Formula	Symmetry	System	Theory	Result
Al4AsP3	P-43m, no. 215	neutral As_i defect, 32 atoms per supercell	GGA-PBE	calculated energy gap between occupied and unoccupied states 0.000 eV
AlInAsSb	P3m1, no. 156	-	r²SCAN	calculated energy gap between occupied and unoccupied states 0.000 eV
GeSi13	P1, no. 1	In_Si defect (site 2 of 13), substituted fraction x = 1/26	LDA	calculated energy gap between occupied and unoccupied states 0.000 eV
Al2ScN3	P-3m1, no. 164	neutral Al_Sc defect, 36 atoms per supercell	GGA-PBE	calculated energy gap between occupied and unoccupied states 2.181 eV
C40 CrSi2	P6222	neutral Si vacancy, 27-atom cell	r²SCAN	calculated energy gap between occupied and unoccupied states 0.000 eV
laitakarite (Bi4Se3)	R-3m, no. 166	-	r²SCAN+D3(BJ)	calculated energy gap between occupied and unoccupied states 0.151 eV
SiGe3	P-6m2, no. 187	-	optB88-vdW	calculated energy gap between occupied and unoccupied states 0.182 eV
CuAu-ordered GaInSb2	-	neutral Ga_Sb defect, 32 atoms per supercell	r²SCAN+D4	calculated energy gap between occupied and unoccupied states 0.000 eV
In4Al2As3Sb3	P1	-	r²SCAN	calculated energy gap between occupied and unoccupied states 0.000 eV
CuKH3	I4/mcm, no. 140	Y_K defect, substituted fraction x = 1/8	GGA-PBEsol	calculated energy gap between occupied and unoccupied states 0.000 eV
Ge2Sb2Te5	Cm	neutral Ge interstitial, 36-atom cell	AM05	calculated energy gap between occupied and unoccupied states 0.000 eV
AlGaIn2O6	P-6m2, no. 187	Cd_In defect, substituted fraction x = 1/6	B3LYP	calculated energy gap between occupied and unoccupied states 0.000 eV; total magnetic moment per cell 1 μB; maximum local spin moment 0.123 μB
BiSbTe3	-	neutral Bi_Sb defect in a sheet, 20 atoms per supercell	SCAN	calculated energy gap between occupied and unoccupied states 0.914 eV
Sn3TiS6Se2	Cm, no. 8	As_Se defect (next to 2 Sn and 1 Ti), substituted fraction x = 1/4	GGA-PBEsol	calculated energy gap between occupied and unoccupied states 0.000 eV
Zn2Sn3MgO6	Pm, no. 6	neutral V_O defect (next to 3 Sn and 1 Zn), 24 atoms per supercell	PBE+D3(BJ)	calculated energy gap between occupied and unoccupied states 0.000 eV
Al4ZnMgO8	F-43m, no. 216	neutral H_i defect, 28 atoms per supercell	HSE06@PBE	calculated energy gap between occupied and unoccupied states 2.454 eV; total magnetic moment per cell 1 μB; maximum local spin moment 0.215 μB